inverse spinel magnesium indium oxide [P4₁22]
functional: DFT-r2SCAN
volume: 12.5 Å^3/atom

HgCd2S3 [I-4m2]
functional: r²SCAN+rVV10
volume: 25.2 Å^3/atom

hexagonal Cr₃Tc₂C₄ [P6₃/mmc]
functional: DFT-r2SCAN
volume: 9.2 Å^3/atom

tetragonal FeBe₄ [I4/m]
functional: DFT-r2SCAN
volume: 8.3 Å^3/atom

triclinic Zn₃Be₁₁S₁₃ [P1]
functional: DFT-r2SCAN
volume: 15.5 Å^3/atom

tetragonal SrCaCo₂N₂ [P4̄m2]
functional: DFT-r2SCAN
volume: 15.9 Å^3/atom

tetragonal ZnWNF₅ [P4]
functional: r²SCANh
volume: 14.9 Å^3/atom

triclinic LaTa₇O₁₉ (lanthanum heptatantalate) [P1]
functional: DFT-HSE06
volume: 13.5 Å^3/atom